With a learned potential, in random cells that it relaxed and DFT didn't, we obtain for ordered Mg0.5Zn0.5S [Pna2_1] (pair: Mg Zn) an ordering energy by a learned potential, in cells that it relaxed and DFT didn't of 0.0 meV per atom.

With a learned potential, in random cells that it relaxed and DFT didn't, we obtain for Ti3Zn2Ga [Cmmm] (pair: Ga Zn) an ordering energy by a learned potential, in cells that it relaxed and DFT didn't of 4 meV per atom.

With a learned potential, in random cells that it relaxed and DFT didn't, we obtain for CuGaTeS [Cc] (pair: S Te) an ordering energy by a learned potential, in cells that it relaxed and DFT didn't of 16 meV per atom.

With a learned potential, in random cells that it relaxed and DFT didn't, we obtain for Fe7Ni2 [P-3m1] an ordering energy by a learned potential, in cells that it relaxed and DFT didn't of -10 meV per atom.